crystal & space group & system & theory & remark & result \\
\hline
amorphous InGaZnO4 with a low mass density of 4.75 g cm⁻³ & - & O atom (bonded to 3 Ga; 3.35 Å from the defect) at an O vacancy (charge +2; the missing O was bonded to 1 In, 1 Ga and 1 Zn; nearest metals In at 2.3 Å, Zn at 2.4 Å, Ga at 2.7 Å, Zn at 2.9 Å and Zn at 3.5 Å) & LAK on r2SCAN geometries & such values missed their lab check; a learned potential made the glass; includes a lasting rearrangement of the glass & electric quadrupole coupling constant C_Q of the O-17 nucleus 2.72 MHz \\
β-Ga2O3 & C2/m & interstitial O next to interstitial O, charge -1, spin 1/2, about Ci symmetry, nucleus: Ga with 6 O at 1.92 to 2.08 Å, 4.4 Å from the atom with the most spin, mean of 2 alike & DFT-HSE06 & this charge is never the stable one; the isotropic part lacks core polarization & ⁶⁹Ga isotropic hyperfine coupling 5.68 MHz; Ga-69 dipolar hyperfine constant A_dip (A∥ = A_iso + 2A_dip) 0.98 MHz \\